Calculated properties

unpassivated clean GaAs(110) surface, reaction GaCl3(g) → GaCl2* + Cl* (dissociative adsorption; GaCl2 goes to the Ga atom and Cl to the As atom) at two top atoms that face each other across a trough (bare Ga and bare As), surface cell area 1.35 nm² by transition-state theory on RPBE//r2SCAN+rVV10 (remark: r2SCAN+rVV10 missed its lab check on barriers; a higher saddle may lie on the way) => log10 of the number of barrier crossings per second per free site from the gas at 1 Torr, 550 °C -5.7, log10 of the number of barrier crossings per second per free site from the gas at 1 Torr, 700 °C -4.5, log10[k(400 °C)/s⁻¹], starting from the adsorbed state -2.0, log10[k(550 °C)/s⁻¹], starting from the adsorbed state 0.8, log10[k(700 °C)/s⁻¹], starting from the adsorbed state 2.8
Si-O bond breaking by HF(aq) in SiO2 modeled as a Si(OH)3-OSi(OH)3 cluster, associative pathway, 4 additional explicit waters, etchant concentration 1 mol/L by ωB97M-V/SMD//B3LYP-D4 (remark: this method missed its lab check) => ΔG of the product complex vs. separated reactants (25 °C) 4.2 kJ mol⁻¹
non-crystalline Ga-Zn oxide of metal composition Ga:Zn = 2:1, Ga atom (neighbours O at 1.83, 1.85, 1.87 and 1.87 Å; nearest metal Ga at 2.88 Å), pristine, quenched model 4 by LAK ΔSCF on r2SCAN geometries (remark: not checked against measurements; a learned potential made the glass) => gallium 2p core-level binding energy minus its mean value in the film without defects 0.31 eV
Ru(EtCp)2 adsorbed on Ru(0001) precovered with 3.8 CO per nm², 1.59 nm² surface supercell by rev-vdW-DF2 => Bader charge on the adsorbate (net) 0.24 e, ΔWF on adsorption -1.34 eV, highest harmonic wavenumber of the adsorbate 3150 cm^-1